Task: estimate the HSE result for a (11-20) slab of PbCdSeTe (No. 160) (film thickness 4.3 Å).
Answer: theoretical minimum direct band gap 2.829 eV

Task: estimate the GGA-PBEsol result for a (010) slab of ordered AlAs0.5Sb0.5 (No. 8) (film thickness 10.6 Å).
Answer: work function Φ 4.3 eV

Task: estimate the r2SCAN+D3(BJ) result for ordered SnSSe0.25Te0.75 (No. 160).
Answer: electronic DOS in a window of about ±0.4 eV centered on the Fermi energy 0.224 states/eV per atom

Q: What does GGA-PBEsol give for Pd5Pt3 intermetallic (No. 139)?
A: The V/N is 15 A^3/atom.

Task: estimate the GGA-PBEsol result for a neutral C vacancy (site 1 of 4) in Sn3Si5C4Ge4 (P3m1) (48-atom cell).
Answer: electronic DOS in a window of about ±0.4 eV centered on the Fermi energy 0.246 states/eV per atom

Task: estimate the PBE+D3(BJ) result for a neutral O interstitial in Mg3ZnO4 (R-3m) (32-atom cell, from the pure elements) (remark: doubtful: it includes the strain energy of another functional's geometry).
Answer: formation energy 2.2 eV

Q: What does GGA-PBEsol give for ordered Ta0.5Nb0.5Mn2 (No. 216)?
A: The a-axis lattice constant is 6.732 Å.

Task: estimate the SevenNet-l3i5 (machine-learned potential) result for corundum-type cobalt(III) oxide.
Answer: bulk modulus 437 GPa

Q: What does LDA (VWN) give for ordered Al0.5In0.5Se (No. 1)?
A: The theoretical energy gap is 1.4 eV.

Q: What does r²SCAN give for a (110) slab of VMoNi4 intermetallic (No. 12) (film thickness 9.8 Å) (remark: doubtful: it includes the strain energy of another functional's geometry)?
A: The surface energy σ is 3.1 J/m2.

Task: estimate the rev-vdW-DF2 result for a two-dimensional crystal of copper lead oxide CuPbO2 (No. 99) (1 monolayer).
Answer: electronic DOS in a window of about ±0.2 eV centered on the Fermi energy 0.239 states/eV per atom

Task: estimate the PET-OMat-S (machine-learned potential) result for Ga3AsSb2 (No. 119).
Answer: V/N 28 A^3/atom

Q: What does DFT-LDA give for a neutral S-on-Ta antisite in a sheet of TaS2 (36-atom cell, S-rich) (remark: doubtful: it includes the strain energy of another functional's geometry)?
A: The formation energy is 0.5 eV.

As measured, undoped Sc2S3 (Fddd) has a band gap of 2.78 eV.
Task: estimate the GGA-PBEsol result for a substitutional Mg impurity at the Sc site (site 2 of 2) in Sc2S3 (scandium(III) sulfide) (No. 70) (1 of 16 replaced).
Answer: theoretical widest DOS gap near the Fermi level E_F 0.839 eV and theoretical HOMO-LUMO energy gap ΔE_HL 0.000 eV

Task: estimate the GGA-PBEsol result for a (111) thin film of ZrIr3 intermetallic (≈9 Å thick, Ir → Ru substitution at the outermost Ir sites).
Answer: net spin moment 0.0 Bohr magnetons per atom

Task: estimate the GGA-PBE result for a (11-20) slab of A-type yttrium oxide (film thickness 11.0 Å).
Answer: avg. NN distance r_NN 2.204 Å, film thickness (nucleus to nucleus) 9.406 Å and shortest interatomic distance d_min 2.095 Å